Pd2PtGa8 [C2/m, No. 12]
functional: DFT (r2SCAN)
formation energy: -0.36 eV/atom